Calculated properties

According to PET-OMat-S (machine-learned potential), CdSnHg4Zn2Te8 [Cm] (remark: without LO-TO splitting) has a highest optical phonon frequency at Γ of 168 cm^-1.
According to SevenNet-0 (machine-learned potential), Cu₃BaSi [P4/nmm] (remark: without LO-TO splitting) has a highest optical phonon frequency at Γ of 297 cm^-1.
At the MACE-MPA-0 (machine-learned potential) level, NiRuCo₆ [Pmm2] (remark: without LO-TO splitting) shows a highest optical phonon frequency at Γ of 268 cm^-1.
According to SevenNet-0 (machine-learned potential), TaCd₂N₃ [C2/m] (remark: without LO-TO splitting) has a highest optical phonon frequency at Γ of 574 cm^-1.